Calculated properties

HfZrO4 (space group Pc), Mg on Hf's site next to W on Hf's site, polar orthorhombic phase, Hf and Zr in alternate (001) planes, charge -2, spin 1, about C1 symmetry, nucleus: O with 1 W at 2.09 Å, 2 Zr at 2.16 to 2.25 Å and 1 Hf at 2.24 Å, 2.09 Å from the atom with the most spin by r²SCAN on HSE06 geometries -> Voronoi spin population of the atom 0.062 electrons
non-crystalline Ga-Zn oxide of metal composition Ga:Zn = 1:5, Zn atom (bonded to 4 O; 1.96 Å from the defect) at an O vacancy (charge +2; the missing O was bonded to 4 Zn; nearest metals Zn at 2.0 Å, Zn at 2.2 Å, Zn at 2.6 Å, Zn at 2.9 Å and Zn at 3.3 Å) by HSE06 on r²SCAN geometries (remark: such values missed their lab check; a learned potential made the glass) -> electric quadrupole interaction constant C_Q(⁶⁷Zn) -15.0 MHz
dimerized Ge(100)-(2×1) slab with one Ge–SH and one Ge–H bond per dimer (all Ge–SH on the same side of the row), band of the bend of SH bonded to Ge (the lower in wavenumber of 2 such; one mode per cell) at the reacting site before the step S-H* + SiMe3(NMe2) → S-SiMe3* + HNMe2, 1.3 nm² cell by rev-vdW-DF2 (remark: not checked against measurements) -> integrated IR absorption intensity per cell, polarised along the surface normal 0.1 km/mol
amorphous phase of La2Si2O7, reaction Si-O + H2S → Si-SH + H-O of one molecule with one Si-O bond, at one 1.58 Å bond picked for a low product, with the attacked Si bonded to 4 O, and the leaving O to 1 Si and 2 La at angles of 103° and 147° to the bond, in the product by r²SCAN+rVV10 (remark: a learned potential made the glass; other bonds change too; the molecule falls apart with no barrier; the attacked bond doesn't fully break) -> net charge on the attacked Si by Bader partitioning 3.18 e, Bader charge on the leaving O atom -1.52 e, q_Bader(S of the molecule) -0.66 e, net Bader charge on the transferring H 0.66 e
LaF3 surface with (0001) orientation, reaction La(acnac)3* → La vacancy + La(acnac)3(g) (acnac = 4-iminopent-2-en-2-olate) at a top La atom (originally bonded to 9 F), 1.33 nm² cell by rev-vdW-DF2//r²SCAN+rVV10 (remark: not checked against measurements; a state may be metastable; crowded by its periodic images) -> etch product desorption energy 3.71 eV
W(110)-(2×1)-O (θ = 1/2, 3-fold hollow sites), surface W atom (bonded to H, 2 O and 10 W; 1.1 Å below the adsorbate-free surface's top heavy atom) beside the adsorbed product of the step NH3 → NH2* + H* (NH3 dissociates at a bond to H), coverage 0.88 per nm² by r²SCAN+rVV10 (remark: the product may have lower forms) -> r(W-H) 1.93 Å, length of the shortest tungsten–oxygen bond 2.04 Å, max. W-O bond distance 2.10 Å, smallest bond length d(W–W) 2.63 Å, largest bond length d(W–W) 3.21 Å
RuAl (space group Pm-3m), Ti-N pair (Ti on Al's site and interstitial N), CsCl type structure, 108-site supercell, 1.88 Å apart, sharing 4 host neighbours, N beside 1 Al and 4 Ru by r²SCAN -> relaxation volume difference ΔΩ_rel (pair minus sum of isolated defects) 0.5 Å3, largest displacement among the host lattice atoms 0.40 Å, Ti Bader charge 1.49 e, closest Ti-Ru contact 2.49 Å, off-center displacement of Ti 0.32 Å, N Bader charge -1.49 e
β-Si3N4(10-10) with 4.5 NH2 and 4.5 NH per nm², band of the symmetric N-H stretch of weakly hydrogen-bonded NH2 bonded to Si (one mode per cell) at the reacting site after the step N-H* + HfCl4 → N-HfCl3* + HCl, 1.3 nm² cell by rev-vdW-DF2 (remark: not checked against measurements; the product may have lower forms) -> integrated IR absorption intensity per cell, polarised along the surface normal 2.1 km/mol
Fe(110) carrying one adatom, reaction FeCl2(py)* → FeCl2(py)(g) (py = pyridine) at the added Fe atom (originally bonded to 4 Fe), 1.44 nm² cell by RPBE//r²SCAN+rVV10 (remark: not checked against measurements; a state may be metastable) -> etch product desorption energy 2.23 eV
RhSi (space group Pnma), Al on Si's site by PBEsol on r²SCAN geometries (remark: not checked against measurements) -> Al impurity formation energy, referenced to bulk Al and bulk Si 0.32 eV
Si(100)-(2×1), with one H on each dimer atom, band of the N-C stretch of CH3 bonded to N (one mode per cell) at the reacting site after the step Si-H* + Hf(NEtMe)4 → Si-NEtMe* + HfH(NEtMe)3, 1.2 nm² cell by r²SCAN+rVV10 (remark: not checked against measurements; the product may have lower forms) -> integrated IR absorption intensity per cell, polarised along the surface normal 24 km/mol
Si32P4O74 supercell representing PSG with Si/P = 8, reaction P=O + H2 → P(H)-OH of one molecule with one P=O bond, at one 1.45 Å bond picked for a low product, with the attacked P bonded to 4 O, and the double bond's O to 1 P by PBE0-D3(BJ) on r²SCAN+rVV10 geometries (remark: barely checked against measurements; the glass is a bond-switching model; other bonds change too; probably about 0.2 eV too low, to judge by coupled cluster on molecules; the highest of 2 saddles; a higher saddle may lie on the way) -> saddle-point energy (isolated molecule + pristine glass taken as zero) 1.60 eV, barrier to reaction from the molecule's energetically most favourable state beside the bond 1.71 eV
Si3N4/Al0.25Ga0.75N structure with polar interfaces, N atom (bonded to 3 Si at 1.71 to 1.77 Å; 5.1 Å from the defect's centre; 3.9 Å into the amorphous Si3N4 from the interface at the metal face (0001) of Al0.25Ga0.75N) at an N vacancy (charge +1; 1.2 Å into the amorphous Si3N4 from the interface at the metal face (0001) of Al0.25Ga0.75N) in a stack by HSE06 ΔSCF (remark: atoms' shifts narrowly missed their lab check; one small model of the interface; includes this model's interface dipole) -> N 1s binding energy minus its average over interior sites of the Al0.25Ga0.75N without the defect 0.42 eV
isolated slab with 6 metal-atom layers built from bulk P21/c Hf0.5Zr0.5O2 in the (-111) orientation, Hf and Zr in alternate planes, with 2 H2O taken up on each face, doped with 1 Sr for Hf and 1 O vacancy per 44 Å² cell, dopants in the middle layers by r²SCAN+rVV10 (remark: not checked against measurements; sensitive to the arrangement of H; the k-mesh can miss a band edge) -> ionisation energy at the face with the higher vacuum level before doping 6.53 eV, IE on the side of the slab with the lower vacuum level before doping 6.61 eV, EA, face with the higher undoped vacuum level 2.54 eV, χ, face with the lower vacuum level pre-doping 2.61 eV, computed bandgap (counting any surface states) 3.99 eV
a-InGaZnO (In:Ga:Zn = 2:1:2), O atom (bonded to 1 In, 1 Ga and 2 Zn; 3.70 Å from the defect) at an O vacancy (charge +2; the missing O was bonded to 2 In and 1 Zn; nearest metals In at 2.2 Å, In at 2.3 Å, Zn at 2.5 Å, Zn at 2.9 Å and Ga at 3.5 Å) by LAK on r²SCAN geometries (remark: such values missed their lab check; a learned potential made the glass) -> ¹⁷O C_Q -1.03 MHz
amorphous In-Ga-Zn oxide (In:Ga:Zn = 3:2:1), O atom (of a hydroxyl; neighbours Ga at 1.85 Å (which has 4 O), Zn at 2.18 Å (5 O); H at 0.972 Å; 0.97 Å from the defect) at interstitial H (charge +1; as a hydroxyl; nearest metals Ga at 2.4 Å, Zn at 2.5 Å, Ga at 3.1 Å, In at 3.2 Å and Zn at 3.7 Å), 1 eV broadening, energy scale calibrated to ZnO's measured peak by LAK with a full core hole on r²SCAN geometries (remark: such values missed their lab check; a learned potential made the glass) -> onset energy of the oxygen K-edge NEXAFS spectrum at the 0.25 Mb level 533.43 eV, O K-edge XAS centroid (528–548 eV) 538.90 eV, O K-edge XAS peak position (only peak) 536.2 eV